ReB [P6_3/mmc] by DFT-r2SCAN -> D_calc 15.61 g/cm^3, cohesive energy of the solid 6.81 eV per atom, total DOS at the Fermi energy 0.538 per eV per atom
MgInAlS4 [Imma] by r2SCAN+rVV10 -> D_calc 3.41 g/cm^3, energy relative to the most stable decomposition products 27 meV atom⁻¹, cohesive energy of the solid 4.14 eV per atom
Zr3C2Cl2 [P-3m1] by DFT-PBEsol -> D_calc 5.11 g/cm^3, total DOS at the Fermi energy 0.21 per eV per atom
DyPaNi2B8 [Imm2] by DFT-r2SCAN -> D_calc 8.27 g/cm^3, energy relative to the most stable decomposition products 7 meV atom⁻¹, total DOS at the Fermi energy 0.36 per eV per atom
Cs4Hf3O7(O2) [P21/m] by DFT-r2SCAN -> D_calc 6.43 g/cm^3, energy relative to the most stable decomposition products 96 meV atom⁻¹, cohesive energy of the solid 5.62 eV per atom
Mg3CdPo4 [P-3m1] by r2SCAN+rVV10 -> D_calc 7.32 g/cm^3, energy relative to the most stable decomposition products 47 meV atom⁻¹, cohesive energy of the solid 2.65 eV per atom
BeGaBO4 [I2_12_12_1] by DFT-r2SCAN -> D_calc 4.43 g/cm^3, energy relative to the most stable decomposition products 101 meV atom⁻¹, cohesive energy of the solid 5.88 eV per atom
ZnGaGeN3 [Cm] by DFT-r2SCAN -> D_calc 6.08 g/cm^3, energy relative to the most stable decomposition products 29 meV atom⁻¹, cohesive energy of the solid 4.17 eV per atom
CuNi4O5 [C2/m] by r2SCAN+U+rVV10 -> D_calc 6.89 g/cm^3, energy relative to the most stable decomposition products 36 meV atom⁻¹
Mg5Ag2Sb4 [P-42m] by DFT-r2SCAN -> D_calc 4.66 g/cm^3, energy relative to the most stable decomposition products 33 meV atom⁻¹, cohesive energy of the solid 2.58 eV per atom
MnPtAs [F-43m] by DFT-r2SCAN -> D_calc 10.04 g/cm^3, energy relative to the most stable decomposition products 130 meV atom⁻¹, cohesive energy of the solid 4.43 eV per atom, total DOS at the Fermi energy 0.29 per eV per atom
Ga2Al4O9 [P63cm] by DFT-r2SCAN -> D_calc 4.49 g/cm^3, energy relative to the most stable decomposition products 113 meV atom⁻¹, cohesive energy of the solid 5.83 eV per atom
LaOS [Cmce] by DFT-r2SCAN -> D_calc 5.29 g/cm^3, energy relative to the most stable decomposition products -2 meV atom⁻¹, cohesive energy of the solid 6.14 eV per atom
SrZn2OTe2 [R3m] by DFT-r2SCAN -> D_calc 5.39 g/cm^3, energy relative to the most stable decomposition products 25 meV atom⁻¹, cohesive energy of the solid 3.40 eV per atom
Rh2Te [Fm-3m] by DFT-r2SCAN -> D_calc 10.21 g/cm^3, energy relative to the most stable decomposition products 46 meV atom⁻¹, cohesive energy of the solid 4.60 eV per atom, total DOS at the Fermi energy 0.81 per eV per atom
K2SrSnSeS3 [Cc] by DFT-r2SCAN -> D_calc 3.34 g/cm^3, energy relative to the most stable decomposition products 21 meV atom⁻¹, cohesive energy of the solid 3.68 eV per atom
Sr8As5Br [I-4] by r2SCAN+rVV10 -> D_calc 4.54 g/cm^3, energy relative to the most stable decomposition products -22 meV atom⁻¹, cohesive energy of the solid 3.83 eV per atom
YRh4B4 [P42/nmc] by DFT-r2SCAN -> D_calc 8.64 g/cm^3, energy relative to the most stable decomposition products 19 meV atom⁻¹, cohesive energy of the solid 6.27 eV per atom, total DOS at the Fermi energy 0.47 per eV per atom
defect chalcopyrite HgIn2Te4 [I-4] by r2SCAN+rVV10 -> D_calc 6.35 g/cm^3, energy relative to the most stable decomposition products -16 meV atom⁻¹, cohesive energy of the solid 2.67 eV per atom; vs experimental value: density 6.3 g/cm³ (defect chalcopyrite, structure assignment marked uncertain)
Hf6N5 [C2/m] by DFT-r2SCAN -> D_calc 13.66 g/cm^3, energy relative to the most stable decomposition products 39 meV atom⁻¹, cohesive energy of the solid 7.39 eV per atom, total DOS at the Fermi energy 0.33 per eV per atom
MgGa2Te2Se2 [R-3m] by r2SCAN+rVV10 -> D_calc 4.97 g/cm^3, energy relative to the most stable decomposition products -15 meV atom⁻¹, cohesive energy of the solid 3.40 eV per atom
Mg2RhPdIn2 [P-4m2] by DFT-r2SCAN -> D_calc 6.53 g/cm^3, energy relative to the most stable decomposition products 15 meV atom⁻¹, cohesive energy of the solid 3.48 eV per atom, total DOS at the Fermi energy 0.38 per eV per atom
ZrSnO4 [Pc] by DFT-r2SCAN -> D_calc 6.41 g/cm^3, cohesive energy of the solid 6.15 eV per atom
Sn3IrF3 [R-3c] by DFT-r2SCAN -> D_calc 7.56 g/cm^3, energy relative to the most stable decomposition products -58 meV atom⁻¹, cohesive energy of the solid 4.46 eV per atom
Cu3In2GaSe6 [C2] by DFT-r2SCAN -> D_calc 5.65 g/cm^3, energy relative to the most stable decomposition products 4 meV atom⁻¹, cohesive energy of the solid 3.43 eV per atom
CuBeF4 [P2_1/c] by r2SCAN+U+rVV10 -> D_calc 3.71 g/cm^3
AlTa3O6 [P6322] by DFT-r2SCAN -> D_calc 10.12 g/cm^3, energy relative to the most stable decomposition products 127 meV atom⁻¹, cohesive energy of the solid 7.13 eV per atom
ordered Ga0.25Al0.75Sb [P-43m] by r2SCAN+rVV10 -> D_calc 4.56 g/cm^3, energy relative to the most stable decomposition products 2 meV atom⁻¹, cohesive energy of the solid 3.41 eV per atom
Ta2O3F3 [I2_13] by DFT-r2SCAN -> D_calc 6.24 g/cm^3, energy relative to the most stable decomposition products 29 meV atom⁻¹, cohesive energy of the solid 6.61 eV per atom, total DOS at the Fermi energy 0.25 per eV per atom
layered LiTiO2 by DFT-r2SCAN -> D_calc 3.95 g/cm^3, energy relative to the most stable decomposition products 35 meV atom⁻¹, cohesive energy of the solid 5.82 eV per atom, total DOS at the Fermi energy 0.26 per eV per atom; vs experimental value: LiTiO2 (Fm-3m): density 3.8 g/cm³ (powder, cubic, disordered Li and Ti)
Ti3Nb3W2O16 [P-1] by optB86b-vdW -> D_calc 6.43 g/cm^3, total DOS at the Fermi energy 0.595 per eV per atom
Pt2Sn2TeS [P2_1] by r2SCAN+rVV10 -> D_calc 10.23 g/cm^3, cohesive energy of the solid 4.71 eV per atom